Calculated properties

crystal; system; functional; remark; ¹¹⁵In NMR quadrupolar coupling parameter C_Q [MHz]; asymmetry parameter η of the electric field gradient tensor
amorphous InGaZnO4 of low density (5.53 g/cm³); "In atom (with a share of the trapped electrons; neighbours O at 2.04, 2.10, 2.29 and 2.37 Å; nearest metal Ga at 2.59 Å; 1.54 Å from the defect) at an O vacancy (charge 0; the missing O was bonded to 3 In and 1 Ga; nearest metals In at 1.5 Å, Ga at 1.8 Å, In at 2.6 Å, In at 2.7 Å and Ga at 3.2 Å)"; r2SCAN; "such values missed their lab check, which had only other elements; a learned potential made the glass; includes a lasting rearrangement of the glass"; 219; 0.78